DFT results

Calculations on the reaction MoO2(acac)2 → MoO(acac)2* + O* (MoO2(acac)2 = bis(acetylacetonato)dioxomolybdenum) on Ru(0001) (clean surface) (1.57 nm² slab cell, gas phase at 10 Pa) with transition-state theory on optB88-vdW//r2SCAN+rVV10 (remark: r2SCAN+rVV10 missed its lab check on sticking probabilities; a bond of the adsorbed molecule is much longer than in the gas; an unconfirmed saddle; with estimated vibrations) yield a log10 of the first-order rate constant for reaction of the adsorbed species, in s⁻¹, at 250 °C of 12.4.

With transition-state theory on optB88-vdW//r2SCAN+rVV10, we obtain for the reaction [C6H6N]* + NiCp2 → C5H5* + [C6H6N]Ni(C5H5) (NiCp2 = bis(cyclopentadienyl)nickel) at a full inhibitor layer of aniline (bound by aniline → C6H6N* + ½ H2; 5.4 per nm²) on bare Cu(111) (1.48 nm² cell, gas at 10 Pa) (remark: not checked against measurements; a surface atom is drawn up, over an unknown barrier; from a constrained structure, not a true saddle; with estimated vibrations) a log10 of the first-order rate constant for reaction of the adsorbed species, in s⁻¹, at 250 °C of -12.5.